Calculated properties

formula & space group & case & functional & remark & result \\
\hline
SiGe & P6_3/mmc, no. 194 & - & r²SCAN & - & energy of formation 0.47 eV/atom \\
KCuO2 & Cmcm, no. 63 & - & GGA-PBEsol & doubtful & static permittivity 6.5 \\
Cd2SSe & P3m1, no. 156 & under biaxial strain of +2.25% in the (0001) plane & PBE+D3(BJ) & - & energy relative to the unstrained cell 6.331 meV/atom; mean in-plane stress, positive in tension 1.796 GPa \\
Ge2ScGaS5 & P3m1, no. 156 & at p = 4 GPa & DFT-LDA & - & volume 17.7 Å³/atom \\